Calculated properties

PW91 run on half-Heusler MgAuSn finished: energy of formation = -0.47 eV per atom